DFT results

Task: estimate the r2SCAN+D3(BJ) result for a two-dimensional crystal of monoclinic In2TeSe in C2/m (1 layer).
Answer: harmonic mean of the directional hole effective masses 0.811 m0

Q: What does DFT (PBEsol) give for the (010) surface of AgBi2S3Br in P21/m (10.0 Å film)?
A: The surface energy per unit area is 0.44 J m-2.

Q: What does DFT (PBEsol) give for Ti on the Hf site in orthorhombic HfZr3N4 in Cmmm (1 in 4)?
A: The D(E) averaged from about 0.4 eV below to about 0.4 eV above E_F is 0.328 states/eV per atom.

Task: estimate the DFT (PBEsol) result for P on the O site in cuprite (Cu2O) (1 in 8) (remark: doubtful: the moment doesn't fit the electron count, so bands are partly filled on this k-mesh).
Answer: total spin magnetic moment of the cell 0.722 μB and largest atomic spin magnetic moment 0.042 μB

Task: estimate the DFT (PBE) result for a neutral N interstitial defect in rhombohedral Sb in R-3m (under -2% of biaxial strain in the (0001) plane, 32-atom cell).
Answer: D(E) averaged from about 0.4 eV below to about 0.4 eV above E_F 0.302 states/eV per atom

Q: What does WC give for Ga2Sc2PN3 in I4/mmm (remark: doubtful: it includes the strain energy of another functional's geometry)?
A: The heat of formation is -0.95 eV per atom.

Q: What does PET-OMat-S (machine-learned potential) give for the (100) face of orthorhombic InGaAs2 in Pmn21 (4.1 Å film)?
A: The surface energy per unit area is 0.36 J m-2.

Q: What does AM05 give for the (100) face of tetragonal LaPd2Sb2 in P4/nmm (4.6 Å film) (remark: doubtful: it includes the strain energy of another functional's geometry)?
A: The surface energy per unit area is 0.79 J m-2.

Q: What does DFT (PBEsol) give for the (010) face of orthorhombic W3GeSi5 in Fmm2 (6.8 Å film)?
A: The avg. NN distance r_NN is 2.522 Å, the film thickness t from the outermost nuclear positions is 4.746 Å and the closest atom–atom distance is 2.495 Å.

Q: What does rev-vdW-DF2 give for the (010) face of monoclinic Ga3AlN3P in Cm (6.7 Å film) (remark: doubtful: it includes the strain energy of another functional's geometry)?
A: The surface energy per unit area is 1.00 J m-2.

Task: estimate the PET-OMat-S (machine-learned potential) result for the (11-20) surface of AgBiS2 in R-3m (4.0 Å film).
Answer: surface energy per unit area 0.17 J m-2

Task: estimate the DFT-LDA result for a (110)-oriented film of InAs (about 13 Å thick).
Answer: electron affinity (EA) 4.56 eV

Q: What does DFT (PBE) give for rhombohedral CdNiSe2 in R3m?
A: The lowest zone-center optical phonon frequency (negative if imaginary) is 38.39 cm^-1.

Q: What does HSEsol give for the (0001) face of beta-Si3N4 (4.4 Å film)?
A: The ionization energy is 6.68 eV.

Task: estimate the PBE+D3(BJ) result for the (11-20) surface of Li4Ag2PbBi in R3m (9.4 Å film).
Answer: electron work function 4.03 eV

Task: estimate the DFT (PBEsol) result for orthorhombic SnGe3O8 in Pmmm.
Answer: density 6.334 g/cm^3, avg. NN distance r_NN 1.908 Å, length of lattice vector a 2.974 Å, b 6.377 Å, c 6.423 Å and mean interatomic distance between germanium and its 6 nearest neighbouring atoms 1.922 Å

Q: What does DFT-LDA give for the (10-10) face of hexagonal PbS in P63mc (10.7 Å film)?
A: The ionization energy is 5.20 eV.
When PbS (Fm-3m) is measured, the ionisation energy is 5 eV (photoemission threshold).

Q: What does r2SCAN meta-GGA give for the (001) face of monoclinic CoAl in C2/m (11.6 Å film) (remark: doubtful)?
A: The electron work function is 4.47 eV.

Task: estimate the DFT (PBE) result for tetragonal AuGaGeTe4 in I-4.
Answer: length of lattice vector a 6.122 Å and c 11.90 Å

Task: estimate the DFT (PBEsol) result for a neutral F interstitial defect in rhombohedral MgZnSi2O6 in R3 (40-atom cell).
Answer: total spin magnetic moment of the cell 1 μB and largest atomic spin magnetic moment 0.493 μB

Task: estimate the DFT (PBE) result for the (100) surface of Ga3PAs2 in Imm2 (7.9 Å film).
Answer: calculated lowest direct band-gap energy E_dir 1.278 eV

Q: What does DFT-LDA give for SrSO3 in P21/m (remark: doubtful: it includes the strain energy of another functional's geometry)?
A: The heat of formation is -2.53 eV per atom.
As measured, SrSO3 (phase not stated) has a formation enthalpy of -1177 kJ/mol (298 K).

Q: What does DFT (PBE) give for the (001) face of rutile HfO2 (6.4 Å film)?
A: The ionization energy is 6.49 eV.

Q: What does MACE-MPA-0+D3(BJ) (machine-learned potential) give for trigonal HfTiS4 in P-3m1?
A: The volume per atom is 20.3 Å³/atom.